formula; space group; functional; q_Bader(O) [e]
LiTcO4; Cmcm; r²SCAN; -0.88
lithium gold oxide Li₃AuO₃; No. 136; r²SCAN; -1.23